Simulation summary

Q: What does r2SCAN+rVV10//rev-vdW-DF2 give for CH3OH adsorbed on the (211) face of iridium already covered with 1.6 cyclopentadienyl ligands per square nanometer (periodic surface cell of 1.82 square nanometres) (remark: the same calculation in rev-vdW-DF2 missed its lab check on clean surfaces)?
A: The E_ads (negative if bound) is -0.98 eV.

Task: estimate the DD-PBE0 on HSE06 geometries result for a Zr atom occupying a Hf lattice site complexed with a Ti atom occupying a Hf lattice site (Zr_Hf–Ti_Hf) in ferroelectric orthorhombic HfO2 (charge +1, spin 1/2, about C1 symmetry, nucleus: Zr with 7 O at 2.01 to 2.51 Å, part of the defect, 4.68 Å from the atom with the most spin) (remark: hardly checked against measurements for such a metal; a lower, rearranged state exists; the electron may be partly the host's own; the isotropic part lacks core polarization).
Answer: ⁹¹Zr anisotropic hyperfine coupling constant b (A∥ = a + 2b) -1.42 MHz

Task: estimate the HSE06-D3(BJ)//r2SCAN+rVV10 with a CCSD(T) cluster correction result for the reaction O-H* + Si2Cl6 → O-Si(SiCl3)Cl2* + HCl (first ligand exchange; SiCl3 = trichlorosilyl) on Si(100)-2×1 saturated with coadsorbed OH and H (one pair per dimer, all OH on one side of the row) (computational cell spanning 1.18 nm^2) (remark: r2SCAN+rVV10 missed its lab check on barriers; a higher saddle may lie on the way; a lower path may exist).
Answer: barrier height ΔE‡ referenced to the adsorbed reactant state 0.57 eV, ΔE‡ relative to separated reactants -0.15 eV, reverse barrier height measured from the adsorbed product state 0.82 eV and overall energy barrier including desorption (largest rise from any state to a subsequent one) 0.57 eV

Task: estimate the binary-encounter-Bethe (BEB) theory on Hartree-Fock orbitals with an ωB97M-V threshold result for gaseous SnF(dmamp) (name: (1-dimethylamino-2-methyl-2-propoxo)fluorotin) (remark: this method missed its lab check).
Answer: total electron-impact ionization cross section at the peak 22.6 Å²